{"formula": "reaction H2O + Si(OH)3(Si(GeH3)3) → Si(OH)4 + SiH(GeH3)3 in aqueous solution", "case": "solutes in molecular (undissociated) form, 1 M in pure water, implicit solvation only", "xc": "DLPNO-CCSD(T)/CBS//B3LYP-D4 plus ωB97M-V/SMD solvation", "remark": "checked against only a few measurements", "Gibbs energy of reaction at 25 °C [kJ/mol]": -112.6}
{"formula": "the aqueous reaction H2O + Ga(OH)2(NHGaCl2(H2O))(H2O) → Ga(OH)2(NH2)(H2O) + GaCl2(OH)(H2O)", "case": "undissociated molecules at 1 mol/L in pure water, no explicit solvent", "xc": "ωB97M-V/SMD//B3LYP-D4", "remark": "checked against only a few measurements", "Gibbs energy of reaction at 25 °C [kJ/mol]": -2.2, "electronic energy of reaction [kJ/mol]": 25.1}
{"formula": "reaction HF + SiF3(Si(GeH3)2(SiH3)) → SiF4 + SiH(GeH3)2(SiH3) in aqueous solution", "case": "solutes in molecular (undissociated) form, 1 M in pure water, implicit solvation only", "xc": "PBE0-D3(BJ)/SMD//B3LYP-D4", "remark": "checked against only a few measurements; the continuum hydrates HF too weakly", "Gibbs energy of reaction at 25 °C [kJ/mol]": -97.6}
{"formula": "conversion of SiF3(AsH2) and H2O2 to SiF3(OAsH2) and H2O in an aqueous medium", "case": "solutes in molecular (undissociated) form, 1 M in pure water, implicit solvation only", "xc": "r2SCAN-D4/SMD//B3LYP-D4", "remark": "checked against only a few measurements", "Gibbs energy of reaction at 25 °C [kJ/mol]": -379.8}
{"formula": "conversion of CH3C(O)OOH and SiH2F(SiH3) to CH3COOH and SiHF(OH)(SiH3) in an aqueous medium", "case": "solutes in molecular (undissociated) form, 1 M in pure water, implicit solvation only", "xc": "PBE0-D3(BJ)/SMD//B3LYP-D4", "remark": "checked against only a few measurements", "Gibbs energy of reaction at 25 °C [kJ/mol]": -433.0}
{"formula": "step [SiF3(BH3)]⁻ + H2O → [BH4]⁻ + SiF3(OH) in aqueous medium", "case": "solutes in molecular (undissociated) form, 1 M in pure water, implicit solvation only", "xc": "r2SCAN-D4/SMD//B3LYP-D4", "remark": "checked against only a few measurements", "Gibbs energy of reaction at 25 °C [kJ/mol]": -55.2}
{"formula": "the aqueous reaction H3PO4 + Ga(NH2)2(NH3)(NHGa(NH2)2(NH3)) → P(O)(OH)2(OGa(NH2)2(NH3)) + Ga(NH2)3(NH3)", "case": "undissociated molecules at 1 mol/L in pure water, no explicit solvent", "xc": "r2SCAN-D4/SMD//B3LYP-D4", "remark": "checked against only a few measurements", "Gibbs energy of reaction at 25 °C [kJ/mol]": -130.7}
{"formula": "reaction H2O + Ti(OH)3(OTiF2(OH)) → TiF2(OH)2 + Ti(OH)4 in aqueous solution", "case": "solutes in molecular (undissociated) form, 1 M in pure water, implicit solvation only", "xc": "ωB97M-V/SMD//B3LYP-D4", "remark": "checked against only a few measurements", "Gibbs energy of reaction at 25 °C [kJ/mol]": 10.7, "electronic energy of reaction [kJ/mol]": 45.4}
{"formula": "conversion of HF and SiF3(SiH2PH2) to SiF4 and SiH3(PH2) in an aqueous medium", "case": "solutes in molecular (undissociated) form, 1 M in pure water, implicit solvation only", "xc": "PBE0-D3(BJ)/SMD//B3LYP-D4", "remark": "checked against only a few measurements; the continuum hydrates HF too weakly", "Gibbs energy of reaction at 25 °C [kJ/mol]": -111.3}
{"formula": "the aqueous reaction SiF3(N(CH3)(SiH3)) + H2O → SiH3(NHCH3) + SiF3(OH)", "case": "undissociated molecules at 1 mol/L in pure water, no explicit solvent", "xc": "r2SCAN-D4/SMD//B3LYP-D4", "remark": "checked against only a few measurements", "Gibbs energy of reaction at 25 °C [kJ/mol]": -38.9}
{"formula": "conversion of HBr and Zn(OH)(SeH)(H2O)2 to ZnBr(OH)(H2O)2 and SeH2 in an aqueous medium", "case": "solutes in molecular (undissociated) form, 1 M in pure water, implicit solvation only", "xc": "ωB97M-V/SMD//B3LYP-D4", "remark": "checked against only a few measurements", "Gibbs energy of reaction at 25 °C [kJ/mol]": -57.0, "electronic energy of reaction [kJ/mol]": -56.6}
{"formula": "reaction H2O + TiF3(OSi(OH)3) → Si(OH)4 + TiF3(OH) in aqueous solution", "case": "solutes in molecular (undissociated) form, 1 M in pure water, implicit solvation only", "xc": "LC-ωPBE-D3(BJ)/SMD//B3LYP-D4", "remark": "checked against only a few measurements", "Gibbs energy of reaction at 25 °C [kJ/mol]": 1.3}
{"formula": "the aqueous reaction SiF3(AsH2) + H2O → SiF3(OH) + AsH3", "case": "undissociated molecules at 1 mol/L in pure water, no explicit solvent", "xc": "PBE0-D3(BJ)/SMD//B3LYP-D4", "remark": "checked against only a few measurements", "Gibbs energy of reaction at 25 °C [kJ/mol]": -70.0}
{"formula": "conversion of Si(CH3)2(OSiH3)(CH2CH2CF3) and H2O to Si(OH)(CH3)2(CH2CH2CF3) and SiH3(OH) in an aqueous medium", "case": "solutes in molecular (undissociated) form, 1 M in pure water, implicit solvation only", "xc": "r2SCAN-D4/SMD//B3LYP-D4", "remark": "checked against only a few measurements", "Gibbs energy of reaction at 25 °C [kJ/mol]": 8.2}
{"formula": "the aqueous reaction HCl + Al(OH)2(NHAlF(OH)(H2O))(H2O) → Al(OH)2(NH2)(H2O) + AlFCl(OH)(H2O)", "case": "undissociated molecules at 1 mol/L in pure water, no explicit solvent", "xc": "r2SCAN-D4/SMD//B3LYP-D4", "remark": "checked against only a few measurements", "Gibbs energy of reaction at 25 °C [kJ/mol]": -64.5}
{"formula": "conversion of Si(CH3)2(CH2Cl)(OSiH3) and H2O to Si(OH)(CH3)2(CH2Cl) and SiH3(OH) in an aqueous medium", "case": "solutes in molecular (undissociated) form, 1 M in pure water, implicit solvation only", "xc": "DLPNO-CCSD(T)/CBS//B3LYP-D4 plus ωB97M-V/SMD solvation", "remark": "checked against only a few measurements", "Gibbs energy of reaction at 25 °C [kJ/mol]": 9.5}